Computed values

At the r2SCAN+rVV10 level, the band of the Si-O stretch of OH bonded to Si (the higher in wavenumber of 2 such; 2 modes per cell) at the reacting site after the step O-H* + Hf(NEtMe)4 → O-Hf(NEtMe)3* + HNEtMe on a-SiO2 terminated by OH at an areal density of 4.1 nm⁻² (1.5 nm² cell) (remark: such values missed their lab check in r2SCAN+rVV10; one small patch, and a learned potential made the glass; the product may have lower forms) shows a mean harmonic wavenumber weighted by IR intensity of 980 cm⁻¹ and a harmonic vibrational frequency upon H-to-D isotopic substitution of 973 cm⁻¹.